- TiMo2 (#69): PBE volume per atom 16 A^3/atom
- TaMo4 (Fmmm): PBE volume per atom 16 A^3/atom